Computed values

Q: What does DFT (LDA) give for Co2AlSi2 [P-3m1]?
A: The DOS near E_F (about ±0.2 eV) is 0.301 states/eV per atom.